Crystal & Space group & Case & Method & Result \\
\hline
BaCa2O3 & Immm & - & r²SCAN & harmonic mean of the directional hole effective masses 0.966 m_e \\
Rb4RuO4 & C2/m & +3.38% shear strain between [100] and [010] & SCAN+rVV10 & largest on-site spin moment 1.326 μB \\
tetragonal Cs$_2$KRbCa$_4$Sb$_4$ & I4mm, #107 & uniaxially strained by -1.5% along [100], zero transverse strain & HSE06 & theoretical VBM–CBM gap 2.16 eV \\
monoclinic ordered Sn$_{0.25}$Si$_{0.75}$O$_2$ & C2/m, #12 & at the lattice parameters of GeSi$_3$O$_8$ & HSE06 & theoretical VBM–CBM gap 6.66 eV \\